| formula | symmetry | system | method | remark | result | expt. |
|---|---|---|---|---|---|---|
| La<sub>3</sub>YO<sub>6</sub> | Cm, monoclinic | - | GGA-PBEsol | - | mean electron effective mass 1.20 m_e | - |
| SrCaZrCrO<sub>6</sub> | Pmmm, orthorhombic | - | GGA-PBEsol | - | net magnetic moment 0.20 μB/atom | - |
| Ag | Fm-3m | - | GGA-PBEsol | - | bulk modulus 120 GPa | bulk modulus 102 GPa (cubic, 298 K, adiabatic) |
| Zn<sub>2</sub>Ge<sub>3</sub>Pb<sub>3</sub>O<sub>8</sub> | P4mm, tetragonal | - | rev-vdW-DF2 | doubtful: the gap is so narrow that the bands may be inverted | mean electron effective mass 0.59 m_e | - |
| NbWS<sub>4</sub> | Cm, monoclinic | +2.4% biaxial strain parallel to (100) | r2SCAN+rVV10 | - | density of states within about 0.2 eV of the Fermi level 0.390 states/eV per atom | - |
| NaSbOSe | R3m | - | SevenNet-0 (machine-learned potential) | - | formation energy -0.83 eV/atom | - |
| MgCd<sub>2</sub>Zn<sub>3</sub>O<sub>6</sub> | C222, orthorhombic | - | GGA-PBE | - | calculated band gap 0.55 eV | - |
| KBiTi<sub>2</sub>O<sub>6</sub> | Fm-3m, cubic | under an applied pressure of 4 GPa | GGA-PBE | - | volume 11.8 Å³/atom | - |
| K2HgSnCl6 | P4/mmm | on the lattice of K2PbSnCl6 | PBE+SOC | - | density of states within about 0.2 eV of the Fermi level 0.049 states/eV per atom | - |
| Hf3VAlSi3 | Pm | - | PW91 | doubtful: it includes the strain energy of another functional's geometry | formation energy -0.56 eV/atom | - |
| Pd<sub>5</sub>InAs | P4/mmm, tetragonal | -1% biaxial strain parallel to (001) | GGA-PBE | - | density of states within about 0.2 eV of the Fermi level 0.175 states/eV per atom; energy relative to the unstrained cell 2.373 meV/atom; mean in-plane stress, positive in tension -2.284 GPa | - |
| MnCdC2O6 | R-3 | - | GGA-PBEsol | doubtful | hole mass (harmonic mean over directions) 3.521 m_e | - |